Simulation summary

Rh2NiV (space group R-3m); r2SCAN; site-resolved magnetic moment (Ni) 0.50 Bohr magnetons; site-resolved magnetic moment (Rh) 0.14 Bohr magnetons
Be5PdRh4 (space group P4/mmm); r2SCAN; average Rh Bader charge -1.67 e; average Pd Bader charge -1.16 e; average Be Bader charge 1.57 e
Rb3Ce3ZrSe8 (space group R-3m); r²SCAN+rVV10; electron mass m* in the basal (ab) plane 0.80 m₀; electron effective mass along the c axis 2.1 m₀
Mn2BaTl3F9 (space group P-3m1); r²SCAN+U; zz component of the Ba electric-field-gradient tensor in its principal axis system -23.4 ×10²¹ V/m²; quadrupole asymmetry parameter for barium 0.00; absolute value of eQV_zz/h at the barium nucleus 133 MHz; highest nuclear quadrupole resonance frequency of barium 66.7 MHz; zz component of the Mn electric-field-gradient tensor in its principal axis system 1.24 ×10²¹ V/m²; quadrupole asymmetry parameter for manganese 0.00